DFT results

We ran SevenNet-0 (machine-learned potential) on Mg2Cd2Zn3O7 (space group R3m) (+2.4% biaxial strain in the (0001) plane, other dimensions held) and found that its energy relative to the unstrained cell is 11.19 meV/atom and its mean in-plane stress, positive in tension is 5.234 GPa. When alpha-cristobalite SiO2 (space group P41212) (-1.5% uniaxial strain along [001], other dimensions held) is calculated with non-SCC DFTB (tight binding), the energy relative to the unstrained cell is 0.361 meV/atom and the uniaxial stress, positive in tension is -0.564 GPa. We ran RPBE on orthorhombic LiGaAsCl (space group #24) (-1% biaxial strain in the (010) plane) and found that its energy relative to the unstrained cell is 0.532 meV/atom and its mean in-plane stress, positive in tension is -0.338 GPa. We ran PBE+D3 on monoclinic Ga₂Al₂PSb₃ (space group #6) (+2.25% biaxial strain in the (001) plane) and found that its energy relative to the unstrained cell is 9.492 meV/atom and its mean in-plane stress, positive in tension is 2.434 GPa. When rhombohedral CdCoO₂ (space group #166) (-2.4% biaxial strain in the (11-20) plane) is calculated with MACE-MPA-0 (machine-learned potential), the energy relative to the unstrained cell is 10.91 meV/atom and the mean in-plane stress, positive in tension is -6.158 GPa. When monoclinic Sc₄In₃N₇ (space group #12) (-2% uniaxial strain along [010]) is calculated with SevenNet-l3i5 (machine-learned potential), the energy relative to the unstrained cell is 4.124 meV/atom and the uniaxial stress, positive in tension is -5.555 GPa. We ran hybrid DFT (HSE06) on rhombohedral Al₈P₄Sb₃As (space group #160) (-4.5% biaxial strain in the (0001) plane, other dimensions held) (remark: doubtful: it includes the strain energy of another functional's geometry) and found that its energy relative to the unstrained cell is 64.14 meV/atom. When trigonal RuCoNiSi₆ (space group #156) (+0.75% biaxial strain in the (0001) plane) is calculated with PET-OMat-S (machine-learned potential), the energy relative to the unstrained cell is 0.787 meV/atom and the mean in-plane stress, positive in tension is 1.240 GPa. We ran PET-MAD-S 1.6 (machine-learned potential) on orthorhombic RuAl₂ (space group #70) (+2% uniaxial strain along [100], other dimensions held) and found that its energy relative to the unstrained cell is 5.473 meV/atom and its uniaxial stress, positive in tension is 6.246 GPa. When cubic CoFe (space group #221) (-2% uniaxial strain along [111]) is calculated with PET-OMat-S (machine-learned potential), the energy relative to the unstrained cell is 4.581 meV/atom and the uniaxial stress, positive in tension is -6.565 GPa. We ran DFT (PBE) on InGa2AlO6 (space group Cm) (+1.6% biaxial strain in the (001) plane) and found that its energy relative to the unstrained cell is 5.348 meV/atom and its mean in-plane stress, positive in tension is 4.463 GPa. When TiO2 (space group P6222) (-3% biaxial strain in the (11-20) plane) is calculated with Buckingham (force field), the energy relative to the unstrained cell is 6.505 meV/atom and the mean in-plane stress, positive in tension is -1.538 GPa. We ran DFT (r2SCAN) on tetragonal RuNiGa₂ (space group #123) (+3% shear strain between [100] and [001]) (remark: doubtful: it includes the strain energy of another functional's geometry) and found that its energy relative to the unstrained cell is 3.929 meV/atom. When cubic S (space group #221) (+1% uniaxial strain along [111]) is calculated with vdW-DF-C09 (remark: doubtful: the k-mesh, or the interpolation on it, may be too coarse), the energy relative to the unstrained cell is -0.329 meV/atom and the uniaxial stress, positive in tension is -0.101 GPa. We ran SevenNet-l3i5 (machine-learned potential) on AuAgSn8 (space group C222) (+1.5% biaxial strain in the (001) plane, other dimensions held) and found that its energy relative to the unstrained cell is 3.766 meV/atom and its mean in-plane stress, positive in tension is 1.458 GPa. We ran MACE-MPA-0 (machine-learned potential) on monoclinic Si₂GeO₆ (space group #5) (-1.6% biaxial strain in the (010) plane) and found that its energy relative to the unstrained cell is 2.561 meV/atom and its mean in-plane stress, positive in tension is -1.898 GPa.